Compound & Space group & Case & Theory & Average electron effective mass [m_0] \\
\hline
Ba3 Hf1 O9 Ti2 & Amm2 & -0.75% biaxial strain in the (010) plane & PBEsol & 1.24 \\